Simulation summary

LAK on r2SCAN geometries predicts that an In atom (bonded to 6 O at 2.12 to 2.37 Å) (the lower in coupling of 2 such) in non-crystalline In-Zn oxide of metal composition In:Zn = 5:1 (defect-free, quenched sample 4) (remark: such values missed their lab check, which had only other elements; a learned potential made the glass) has a quadrupole coupling constant C_Q of ¹¹⁵In of -181 MHz.

r2SCAN with semicore states gives an In atom (bonded to 6 O at 2.11 to 2.39 Å) in amorphous In-Ga oxide (In:Ga = 2:1) (defect-free, quenched sample 8) (remark: such values missed their lab check, which had only other elements; a learned potential made the glass) a quadrupole coupling constant C_Q of ¹¹⁵In of -221 MHz.

HSE06 on r2SCAN geometries gives an In atom (with a share of the trapped electrons; neighbours O at 2.17, 2.24, 2.26, 2.27 and 2.31 Å; nearest metal In at 3.09 Å; 1.74 Å from the defect) at an O vacancy (charge 0; the missing O was bonded to 2 In and 1 Ga; nearest metals In at 1.7 Å, In at 1.9 Å, Ga at 2.6 Å, Ga at 3.1 Å and Ga at 3.4 Å) in amorphous oxide with a metal composition of In:Ga:Zn = 3:2:1 (remark: such values missed their lab check, which had only other elements; a learned potential made the glass) a quadrupole coupling constant C_Q of ¹¹⁵In of 195 MHz and a quadrupolar asymmetry of 0.35.